Simulation summary

1. tin(II) bromide in P6$_3$/m: HSE06 calculated largest energy gap near the Fermi level 3.189 eV, calculated energy separation between the highest filled and lowest empty states 3.189 eV [observed: SnBr2 (Pnma): band gap 3.4 eV]